* orthorhombic Ag1 Cu1 O2 [Pmna, No. 53]: DFT (LDA) (remark: doubtful: it includes the strain energy of another functional's geometry) energy relative to the Pmmm phase 22.36 meV/atom